Simulation summary

- hexagonal magnesium diboride: GGA-PBE longitudinal sound speed cl 10.8 km s⁻¹, transverse sound velocity 6.69 km s⁻¹, Debye characteristic temperature 1005 K [experimental value: Debye temperature = 965 K (polycrystal, calorimetric)]